formula  space group  theory  remark  formation energy [eV/atom]
ScTi2Ga4  I4/mmm  hybrid DFT (HSE06)  doubtful: it includes the strain energy of another functional's geometry  -0.57
FePt$_{2}$Ni  I$\bar{4}$m2, tetragonal  AM05  doubtful: it includes the strain energy of another functional's geometry  -0.13
AgMnO$_{4}$ (silver permanganate)  P2$_{1}$/c, monoclinic  DFT-PBEsol  -  -1.00
Pd$_{2}$AgCu$_{3}$  P4/mmm, tetragonal  PET-OMat-S (machine-learned potential)  -  -0.08
YNiGa$_{2}$  Cmcm, orthorhombic  hybrid DFT (HSE06)  -  -0.73
VPt  P4/mmm  BEEF-vdW  -  -0.50
In2Ga2N3As  Cm  hybrid DFT (HSE06)  doubtful: it includes the strain energy of another functional's geometry  0.00
Zn$_{2}$SnSiN$_{4}$  Pmn2$_{1}$, orthorhombic  r2SCAN+D3(BJ)-ATM  -  -0.55